Calculated properties

Q: What does PW91 give for ordered Mg0.5Zn0.5O(11-20) surface [R-3m] (6.0 Å film)?
A: The ionization potential is 4.60 eV.

Q: What does PBEsol give for In2GaAs3(100) surface [I-4m2] (8.4 Å film)?
A: The ionization potential is 4.88 eV.

Task: estimate the PBE result for Li2NbBiO6(11-20) surface [R-3] (7.9 Å film).
Answer: ionization potential 7.02 eV

Q: What does r2SCAN+rVV10 give for a sheet of Bi2Sb2SeTe5 [C2/m] (1 layer)?
A: The ionization potential is 5.36 eV.